formula & symmetry & case & theory & remark & result \\
\hline
hollandite-type manganese dioxide & - & temperature: 700, grain: 20 & Boltzmann equation in r2SCAN+U & without scattering by spins & r2SCAN+U BTE lattice thermal conductivity κ$_{lat}$ at 700 K, averaged over x, y and z 20.44 W/(m K); minimum over directions of the lattice thermal conductivity κ$_{l}$ at 700 K from Boltzmann transport using r2SCAN with a Hubbard U correction 12.16 W/(m K); ratio of maximum to minimum directional lattice thermal conductivity at 700 K from the Boltzmann transport equation with r2SCAN+U 3.04; average lattice thermal conductivity at 700 K for a grain size of 20 nm (BTE, r2SCAN+U) 7.92 W/(m K) \\
Tb$_{10}$In$_{3}$Bi$_{3}$ & P$\bar{6}$2m & - & r2SCAN+rVV10 & 4f moments left out; the magnetic order is undecided & magnetic moment per atom 0.1 μ_B/atom \\
LaGdO2 & R-3m & - & Boltzmann equation in r2SCAN & without scattering by electrons or spins; metallic, and in good metals electrons carry most of the heat; the lattice part leaves out scattering by electrons, so may be too high & max-to-min anisotropy ratio of the phonon thermal conductivity at 300 K from r²SCAN BTE calculations 1.49; κ$_{lat}$ along the lowest-conductivity axis (T = 300 K, BTE, r²SCAN) 21.22 W/(m K); Tr(κ$_{L}$)/3 at 300 K from DFT (r2SCAN) and the Boltzmann transport equation 28.19 W/(m K); mean phonon thermal conductivity κ$_{ph}$ at 300 K and 50 nm grain size calculated with the r2SCAN functional 11.0 W/(m K) \\
In2SbP & I-42d & - & AMSET without the carriers' screening of phonons (r2SCAN's bands fitted to HSE06's, with spin-orbit coupling) & - & relative contribution of polar optical phonons to hole scattering in the pure crystal at 600 K 89 %; thermoelectric power factor (PF) anisotropy ratio, best/worst axis, with hole doping optimized for the best axis (AMSET, T = 600 K) 1.0; p-type PF_max (AMSET, best axis, 600 K) 30.0 μW/(cm K²); p-type conductivity at p = 10¹⁹ cm⁻³ and 600 K (AMSET) 106 S/cm; μ$_{h}$ (p = 10¹⁹ cm⁻³, 600 K, AMSET) 66 cm² V⁻¹ s⁻¹ \\
(001) ordered Mg$_{0.25}$Hg$_{0.25}$Cd$_{0.5}$S surface & I$\bar{4}$2m & - & r²SCAN & - & surface energy per unit area 0.6 J m⁻² \\
(130) Pd$_{5}$Se$_{4}$ surface & I4/m & - & r²SCAN & perhaps lowered by a distortion & surface energy per unit area 0.4 J m⁻² \\
LaYO$_{2}$(O$_{2}$) & Cm & - & Boltzmann equation in the hybrid HSE06 & - & relative coherence contribution to the lattice thermal conductivity at 300 K (BTE, HSE06) 2.71 %; anisotropy factor κ$_{lat}$(max)/κ$_{lat}$(min) at T = 300 K from the BTE with the HSE06 hybrid functional 1.38; smallest eigenvalue of κ$_{lat}$ (HSE06, phonon BTE, T = 300 K) 5.99 W/(m K); phonon ⟨Γ/ω⟩ at 300 K (HSE06, BTE) 2.14 %; average lattice thermal conductivity at 300 K (HSE06) 7.4 W/(m K) \\
ZrPd$_{2}$Cu & Pmmn & spin-orbit: if heavy & isotropic Eliashberg theory in r2SCAN & - & T$_{c}$ (iso. Eliashberg, r2SCAN, incl. any SOC correction) 0.0 K \\